## amorphous InGaZnO₄, In atom (neighbours O at 2.04, 2.08, 2.11, 2.14 and 2.19 Å; nearest metal Ga at 2.93 Å; 3.88 Å from the defect) at an O vacancy (charge +2; the missing O was bonded to 1 In and 2 Ga; nearest metals In at 2.1 Å, Ga at 2.6 Å, Ga at 2.7 Å, Ga at 2.8 Å and Zn at 3.0 Å)
HSE06 ΔSCF on r²SCAN geometries results
remark: not checked against measurements; a learned potential made the glass; includes a lasting rearrangement of the glass; without the cell's charged background, about 0.2 eV higher per unit of positive charge
In 3d XPS binding energy shift vs. the mean over In atoms in the defect-free film: -0.15 eV